Computed values

Crystal, Symmetry, Case, Method, Result
Zr₂Ti₃Al₃, "F222, orthorhombic", -, EAM (force field), maximum phonon frequency at Γ (simulation cell) 260.2 cm⁻¹; Ti₅Al₃–Zr₅Al₃ mixing energy (Fmmm endmembers as reference) -31.10 meV atom⁻¹
Fe3Pt2Ni, P4/mmm, "(110) surface, 3.7 Å film", r2SCAN, magnetic moment per atom 1.88 μB per atom
(100)-oriented VCoGe surface, "Pnma, orthorhombic", t_film = 6.0 Å, PBEsol, γ_surf 2.13 J/m2
In2O3, Pbcn, "(010) surface, 5.5 Å film", r2SCAN, average nearest-neighbor distance ⟨dNN⟩ 2.084 angstrom; slab thickness between the outermost nuclei 4.777 angstrom; shortest interatomic distance 2.006 angstrom
(010)-oriented BaMgSi surface, "Pnma, orthorhombic", t_film = 7.1 Å, r2SCAN, conduction band minimum below the vacuum level 2.59 eV
(11-20)-oriented NaCd₄As₃ surface, "R-3m, rhombohedral", t_film = 11.1 Å, LDA, vacuum work function 4.59 eV
Ru₂Co₅, "R-3m, rhombohedral", -, r²SCAN+rVV10, calculated band gap Eg 0.00 eV
ordered BaIn₀.₅Ga₃.₅, "P-4m2, tetragonal", -, HSE06, "near-Fermi-level density of states (DOS, window half-width ≈ 0.4 eV) 0.237 states/eV per atom"